transition-state theory on rev-vdW-DF2//r2SCAN+rVV10 gives Mo(CO)6 adsorbed on bare amorphous HfO2 (1.19 nm² cell) (remark: this method missed its lab check on desorption; one patch of a glass that a learned potential made) an Arrhenius E_des for intact molecular desorption at 250 °C of 0.73 eV, a log10 of the rate coefficient for molecular desorption in s⁻¹ at 150 °C of 8.8, a log10 of the rate coefficient for molecular desorption in s⁻¹ at 250 °C of 10.5, a log10 of the rate coefficient for molecular desorption in s⁻¹ at 350 °C of 11.7 and a log10 of the rate coefficient for molecular desorption in s⁻¹ at 450 °C of 12.5.
rev-vdW-DF2//r2SCAN+rVV10 gives H2 adsorbed on TiN(111) with a full O overlayer on the next-layer N sites, a third of it H-terminated, carrying O-MoF5* from MoF6 + O-H* → O-MoF5* + HF (simulation cell cross-section 0.93 nm²) (remark: not checked against measurements) an adsorption energy of the intact molecule, negative when bound of -0.11 eV.
r2SCAN+rVV10 gives the reaction Si-H* + Hf(MeCp)2Me(OMe) → Si-Hf(MeCp)2(OMe)* + CH4 (Hf(MeCp)2Me(OMe) = methoxo(methyl)bis(methylcyclopentadienyl)hafnium) on α-cristobalite SiO2(101) with 4.9 Si-H per nm² (1.63 nm² cell) a d_Hf-Si (new bond, product state) of 2.75 angstrom.